First-principles data

SnBi in I-4m2, tetragonal by r2SCAN+rVV10 => optical dielectric constant (real part, 633 nm) -32, imaginary part of the dielectric constant at a wavelength of 633 nm 15
CrRhIr in I4mm, tetragonal by r2SCAN => optical dielectric constant (real part, 633 nm) -13, imaginary part of the dielectric constant at a wavelength of 633 nm 39
Sr2NiAuP2 in P-6m2, hexagonal by r2SCAN => optical dielectric constant (real part, 633 nm) 5.0, imaginary part of the dielectric constant at a wavelength of 633 nm 7.8
Ba3Sn4Bi4 in Immm by r2SCAN+rVV10 => optical dielectric constant (real part, 633 nm) 6.0, imaginary part of the dielectric constant at a wavelength of 633 nm 23
La2ZnAs4 in I-4m2, tetragonal by r2SCAN => optical dielectric constant (real part, 633 nm) 5.7, imaginary part of the dielectric constant at a wavelength of 633 nm 7.4
Ti3Pd12Zn in P4/mmm, tetragonal by r2SCAN => optical dielectric constant (real part, 633 nm) -5.5, imaginary part of the dielectric constant at a wavelength of 633 nm 46
BaIn in Cmcm, orthorhombic by r2SCAN => optical dielectric constant (real part, 633 nm) 3.9, imaginary part of the dielectric constant at a wavelength of 633 nm 19
MnCo2Zn in P4/mmm, tetragonal by r2SCAN => optical dielectric constant (real part, 633 nm) 2.2, imaginary part of the dielectric constant at a wavelength of 633 nm 24
Mg2IrZn2 in C2/c, monoclinic by r2SCAN => optical dielectric constant (real part, 633 nm) -2.9, imaginary part of the dielectric constant at a wavelength of 633 nm 17
NbNiB3 in Cmcm, orthorhombic by r2SCAN => optical dielectric constant (real part, 633 nm) 4.5, imaginary part of the dielectric constant at a wavelength of 633 nm 24
Li2CaMg10 in Fmmm by r2SCAN => optical dielectric constant (real part, 633 nm) -21, imaginary part of the dielectric constant at a wavelength of 633 nm 12
La3In5 in Cmcm, orthorhombic by r2SCAN => optical dielectric constant (real part, 633 nm) -1.8, imaginary part of the dielectric constant at a wavelength of 633 nm 18
Cu3TiTe3Se in R3m, rhombohedral by r2SCAN+rVV10 => optical dielectric constant (real part, 633 nm) 14, imaginary part of the dielectric constant at a wavelength of 633 nm 4.8
Sr2Ni3ZnGe4 in P-4m2, tetragonal by r2SCAN => optical dielectric constant (real part, 633 nm) -5.3, imaginary part of the dielectric constant at a wavelength of 633 nm 10
ScInGa2 in P4/mmm, tetragonal by r2SCAN => optical dielectric constant (real part, 633 nm) -15, imaginary part of the dielectric constant at a wavelength of 633 nm 36
La2NiPt4Ga3 in P-4m2 by r2SCAN => optical dielectric constant (real part, 633 nm) -7.7, imaginary part of the dielectric constant at a wavelength of 633 nm 15
Ca2PdP3 in Fmmm, orthorhombic by r2SCAN => optical dielectric constant (real part, 633 nm) 8.4, imaginary part of the dielectric constant at a wavelength of 633 nm 10
Ba2Ca in R-3m, rhombohedral by r2SCAN => optical dielectric constant (real part, 633 nm) -6.4, imaginary part of the dielectric constant at a wavelength of 633 nm 9.6
CaPt2Si3 in C2/m by r2SCAN => optical dielectric constant (real part, 633 nm) 0.65, imaginary part of the dielectric constant at a wavelength of 633 nm 22
Y4BiSe3 in Cmmm by r2SCAN+rVV10 => optical dielectric constant (real part, 633 nm) 0.86, imaginary part of the dielectric constant at a wavelength of 633 nm 5.7
Pt3Sn4 in R-3m, rhombohedral by r2SCAN => optical dielectric constant (real part, 633 nm) -3.2, imaginary part of the dielectric constant at a wavelength of 633 nm 18
SrNi2P4 in I4/mmm, tetragonal by r2SCAN => optical dielectric constant (real part, 633 nm) 5.9, imaginary part of the dielectric constant at a wavelength of 633 nm 14
Zr4GaC2As in P-6m2 by r2SCAN => optical dielectric constant (real part, 633 nm) 5.8, imaginary part of the dielectric constant at a wavelength of 633 nm 15
CaPtBi in Pnma, orthorhombic by r2SCAN => optical dielectric constant (real part, 633 nm) 6.1, imaginary part of the dielectric constant at a wavelength of 633 nm 16
Rh2InSi in Pmmn, orthorhombic by r2SCAN => optical dielectric constant (real part, 633 nm) -1.1, imaginary part of the dielectric constant at a wavelength of 633 nm 14
HfAu2Zn in P4/mmm, tetragonal by r2SCAN => optical dielectric constant (real part, 633 nm) -9.6, imaginary part of the dielectric constant at a wavelength of 633 nm 9.0
magnesium germanide in P4/nmm, tetragonal by r2SCAN => optical dielectric constant (real part, 633 nm) 30, imaginary part of the dielectric constant at a wavelength of 633 nm 21
Mg7Ga2Al2 in C2/m, monoclinic by r2SCAN => optical dielectric constant (real part, 633 nm) -33, imaginary part of the dielectric constant at a wavelength of 633 nm 23
BaIn6Ga2 in P4/mmm, tetragonal by r2SCAN => optical dielectric constant (real part, 633 nm) -24, imaginary part of the dielectric constant at a wavelength of 633 nm 29
A15 V3Rh by r2SCAN => optical dielectric constant (real part, 633 nm) -15, imaginary part of the dielectric constant at a wavelength of 633 nm 42
Co2VGa in Fm-3m, cubic by r2SCAN => optical dielectric constant (real part, 633 nm) 38, imaginary part of the dielectric constant at a wavelength of 633 nm 54
Ta4RhPt3 in C2/m, monoclinic by r2SCAN => optical dielectric constant (real part, 633 nm) -0.29, imaginary part of the dielectric constant at a wavelength of 633 nm 34